dissociation of adsorbed CHCHCCHCHCHO into adsorbed CHCHCCHCHCO and H on Rh(100) by rev-vdW-DF2 (remark: this method missed its lab check) -> Ea from the adsorbed reactant 0.22 eV
CH3CO* dissociating to CH3C* + O* on Al/Cu-terminated η2-CuAl(001) (b < c < a) by r2SCAN+rVV10//rev-vdW-DF2 (remark: the same calculation in rev-vdW-DF2 missed its lab check) -> Ea from the adsorbed reactant 0.87 eV